DFT results

We ran r²SCAN on a Br interstitial defect (Br_i) in Al3Ru2 (I4/mmm, no. 139) (preferred site, Br with 2 Al and 4 Ru as neighbors, host Al displaced from regular lattice positions) and found that its d_min(Br-Al) is 2.26 angstrom, its d_min(Br-Ru) is 2.34 angstrom and its distance from Br to the nearest ideal Al lattice site (vacant) is 1.54 angstrom.